DFT results

TaCrSiC3 in P3m1, on the lattice of TaMoSiC3 by LDA -> magnetic moment per atom 0.29 Bohr magnetons per atom
MoSbF6 in R-3 by PBEsol+U -> magnetic moment per atom 0.38 Bohr magnetons per atom
PdMn7 in Fm-3m, -3% biaxial strain in the (001) plane by HSE06 (remark: doubtful: the cells may be in different spin or electronic states, so their differences needn't come from the stated change) -> magnetic moment per atom 1.18 Bohr magnetons per atom
vanadium(III) oxychloride in Pmmn by rVV10 -> magnetic moment per atom 0.67 Bohr magnetons per atom
CrSnO2 in P63/mmc by LDA -> magnetic moment per atom 0.73 Bohr magnetons per atom
L12 Ni3Fe, -3% uniaxial strain along [110] by PBEsol+SOC -> magnetic moment per atom 1.17 Bohr magnetons per atom [measured: unstrained Ni3Fe (Cu3Au type, Pm-3m): saturation moment per atom 1.2 μB (ordered, approximate)]
Pt3Ni2Cd in P4/mmm by vdW-DF-C09 -> magnetic moment per atom 0.28 Bohr magnetons per atom
Pt2NiGa in P4/mmm, +4.5% shear strain between [001] and [100] by PBEsol -> magnetic moment per atom 0.09 Bohr magnetons per atom
MnBi2 in Pnnm by HSE06 (remark: not the ground state; doubtful: it relaxed to a cell whose proportions differ from the given one's by over 8%) -> magnetic moment per atom 1.53 Bohr magnetons per atom
manganese gallium nitride in Pm-3m by r²SCAN+rVV10 -> magnetic moment per atom 1.96 Bohr magnetons per atom
Co3Ni5 in P2/m by LDA -> magnetic moment per atom 0.99 Bohr magnetons per atom
MnGa4 in Im-3m, +2% biaxial strain in the (111) plane by LDA -> magnetic moment per atom 0.00 Bohr magnetons per atom
VNi2Zn in P4/mmm, on the lattice of VRu2Zn by LDA -> magnetic moment per atom 0.24 Bohr magnetons per atom
Gd3YO in Pm-3m, at 0.5 GPa by HSE12s -> magnetic moment per atom 4.95 Bohr magnetons per atom
D019 Fe3Ga in P63/mmc, -0.8% biaxial strain in the (10-10) plane by optB86b-vdW -> magnetic moment per atom 1.55 Bohr magnetons per atom
Mg3NiO4 in Pm-3m, +3% uniaxial strain along [110], other dimensions held by SCAN+rVV10 -> magnetic moment per atom 0.00 Bohr magnetons per atom
Co2FeAl in Fm-3m, -3% biaxial strain in the (001) plane by HISS -> magnetic moment per atom 1.32 Bohr magnetons per atom [measured: unstrained Co2FeAl (Fm-3m): saturation moment per atom 1.32 μB (low temperature compared to Tc, SQUID magnetometry)]
Ti3AuN in Pm-3m, +1% biaxial strain in the (001) plane by MS1 -> magnetic moment per atom 0.21 Bohr magnetons per atom
Ba4ZnCuO6 in C2/m by r²SCAN+rVV10 -> magnetic moment per atom 0.08 Bohr magnetons per atom
YMn2Sn2 in Fmmm by PBEsol -> magnetic moment per atom 0.91 Bohr magnetons per atom
K2MoF5 in P4/mmm by HSE06 (remark: not the ground state; doubtful: two programs disagree under PBEsol) -> magnetic moment per atom 0.38 Bohr magnetons per atom
Fe3CoSn8 in P422 by HSE06 (remark: doubtful: the cell isn't fully relaxed) -> magnetic moment per atom 0.07 Bohr magnetons per atom
NbVCo2Sb2 in P-4m2 by optB86b-vdW+SOC -> magnetic moment per atom 0.33 Bohr magnetons per atom
Heusler Co2MnSb in Fm-3m, at 1.5 GPa by LDA -> magnetic moment per atom 1.36 Bohr magnetons per atom
Fe3PdB2 in Fmm2 by PBEsol -> magnetic moment per atom 1.04 Bohr magnetons per atom
BaRuF6 in R-3m by r2SCAN -> magnetic moment per atom 0.25 Bohr magnetons per atom
Co2Al3RuCu2 in I4mm by LDA -> magnetic moment per atom 0.10 Bohr magnetons per atom
rhombohedral nickel trifluoride in R-3c by TM -> magnetic moment per atom 0.25 Bohr magnetons per atom
MnRh2Ga in Fm-3m, -0.75% uniaxial strain along [001] by HSE06 -> magnetic moment per atom 1.19 Bohr magnetons per atom
MgMnPt4Au2N2 in I4/mmm by r2SCAN (remark: not the ground state) -> magnetic moment per atom 0.38 Bohr magnetons per atom
L21 MnRh2Sb by TM -> magnetic moment per atom 1.23 Bohr magnetons per atom
CrCdInF6 in P312, on the lattice of MoCdInF6 by HSE06 -> magnetic moment per atom 0.33 Bohr magnetons per atom